DFT results

According to LAK on r²SCAN geometries, an O atom (bonded to 1 In, 1 Ga and 1 Zn; 2.47 Å from the defect) at an O vacancy holding two H (charge 0; as two H on metals; the missing O was bonded to 2 In, 1 Ga and 1 Zn; nearest metals Zn at 2.0 Å, Ga at 2.4 Å, In at 2.5 Å, In at 2.5 Å and Ga at 3.3 Å) in underdense amorphous InGaZnO4 of density 4.75 g/cm³ (remark: such values missed their lab check; a learned potential made the glass; the sign means little, as η is near 1) has a C_Q (e²qQ/h) of ¹⁷O of -3.99 MHz.